clean W(110), (cyclopentadienyl)trimethoxohafnium adsorbed on a full inhibitor layer of butanethiol (bound by BuSH → C4H9S* + ½ H2; 6.1 per nm²), less one molecule per cell,, A = 1.48 nm² per cell by r2SCAN+rVV10 (remark: the reference layer relaxed to a lower form) => minimum interatomic distance between O of the adsorbed molecule and H of the inhibitor layer 2.34 angstrom, precursor Hf height above the top non-hydrogen atom of the undisturbed layer 2.0 angstrom, net molecular charge in the adsorbed state (Bader partitioning) 0.00 e
TiN(100) (clean surface), RuO4 adsorbed on a full inhibitor layer of butyltrihydroxysilane (bound by Si(nBu)(OH)3 → SiC4H11O3* + ½ H2; 5.6 per nm²), A = 1.78 nm² per cell by r2SCAN+rVV10 => minimum interatomic distance between O of the adsorbed molecule and H of the inhibitor layer 2.30 angstrom, precursor Ru height above the top non-hydrogen atom of the undisturbed layer 2.3 angstrom, net molecular charge in the adsorbed state (Bader partitioning) -0.40 e